Computed values

O elimination from cyclo[C(CH2CH3)(O)CHCHCHCH]* to give (EtCp)* + O* on Ru(10-15) by rev-vdW-DF2 (remark: not checked against measurements) -> Δ_rE for separately adsorbed species -1.41 eV